Simulation summary

Compound  Space group  Case  Functional  Density of states within about 0.4 eV of the Fermi level [states/eV per atom]
Au2In2SnSb (gold indium tin antimonide)  P-4m2, tetragonal  Sb-site Bi, 1 in 4  HSE  0.356